Q: What does HSE06 hybrid DFT give for a Br dopant on an O site in monoclinic HfO₂ (O site with 3 Hf ligands, mean bond length 2.08 Å, net spin moment 1 μB when the charge is +2 and 0 μB when it is +1) (remark: it has rearranged away from the named sites; one charge is never the lowest (negative U))?
A: The generalised configuration coordinate offset ΔQ between the +2 and +1 charge states is 4.23 amu^½ Å and the maximum atomic displacement between charge states +2 and +1 is 0.32 Å.